Simulation summary

TbNi₂In (Pmma, No. 51) by r²SCAN → spin polarisation of the current, negative for the minority spin 0.00 %, lowest plasma frequency of any direction 3.53 eV, highest plasma frequency of any direction 4.29 eV, resistivity times mean free path 14.5 10⁻¹⁶ Ω m², resistivity times mean free path, along the best axis 12.2 10⁻¹⁶ Ω m², resistivity times mean free path, along the worst axis 19.4 10⁻¹⁶ Ω m²
Ca2MnIr3 (R-3m) by r²SCAN → spin polarisation of the current, negative for the minority spin 0.00 %, lowest plasma frequency of any direction 2.30 eV, highest plasma frequency of any direction 2.77 eV, resistivity times mean free path 20.1 10⁻¹⁶ Ω m², resistivity times mean free path, along the best axis 18.9 10⁻¹⁶ Ω m², resistivity times mean free path, along the worst axis 22.8 10⁻¹⁶ Ω m²
SrNiAl₄ (Pmma, No. 51) by r²SCAN → spin polarisation of the current, negative for the minority spin 0.00 %, lowest plasma frequency of any direction 2.96 eV, highest plasma frequency of any direction 3.54 eV, resistivity times mean free path 27.4 10⁻¹⁶ Ω m², resistivity times mean free path, along the best axis 24.7 10⁻¹⁶ Ω m², resistivity times mean free path, along the worst axis 31.0 10⁻¹⁶ Ω m²
La₂Ni₁₅In₁₁ (Cm, No. 8) by r²SCAN → spin polarisation of the current, negative for the minority spin 4 %, lowest plasma frequency of any direction 2.04 eV, highest plasma frequency of any direction 2.41 eV, resistivity times mean free path 23.3 10⁻¹⁶ Ω m², resistivity times mean free path, along the best axis 19.9 10⁻¹⁶ Ω m², resistivity times mean free path, along the worst axis 28.6 10⁻¹⁶ Ω m²
MnAl4 (I4/m) by r²SCAN → spin polarisation of the current, negative for the minority spin 0.00 %, lowest plasma frequency of any direction 3.66 eV, highest plasma frequency of any direction 4.39 eV, resistivity times mean free path 15.0 10⁻¹⁶ Ω m², resistivity times mean free path, along the best axis 12.1 10⁻¹⁶ Ω m², resistivity times mean free path, along the worst axis 17.0 10⁻¹⁶ Ω m²
full-Heusler Co₂FeAl by r²SCAN → spin polarisation of the current, negative for the minority spin 99 %, lowest plasma frequency of any direction 5.71 eV, highest plasma frequency of any direction 5.71 eV, resistivity times mean free path 12.9 10⁻¹⁶ Ω m², resistivity times mean free path, along the best axis 12.9 10⁻¹⁶ Ω m², resistivity times mean free path, along the worst axis 12.9 10⁻¹⁶ Ω m²
LaNi₂Al₃ (Cmcm, No. 63) by r²SCAN → spin polarisation of the current, negative for the minority spin 0.00 %, lowest plasma frequency of any direction 2.89 eV, highest plasma frequency of any direction 3.76 eV, resistivity times mean free path 20.7 10⁻¹⁶ Ω m², resistivity times mean free path, along the best axis 15.9 10⁻¹⁶ Ω m², resistivity times mean free path, along the worst axis 25.0 10⁻¹⁶ Ω m²
Ni₁₃Zn₃ (Amm2, No. 38) by r²SCAN → spin polarisation of the current, negative for the minority spin 75 %, lowest plasma frequency of any direction 4.60 eV, highest plasma frequency of any direction 5.20 eV, resistivity times mean free path 10.0 10⁻¹⁶ Ω m², resistivity times mean free path, along the best axis 9.3 10⁻¹⁶ Ω m², resistivity times mean free path, along the worst axis 10.5 10⁻¹⁶ Ω m²